Formula & Space group & Theory & Mean nearest-neighbour (NN) separation for silver [angstrom] \\
\hline
Pt2LiAg3H4 & C2 & PBEsol & 1.911 \\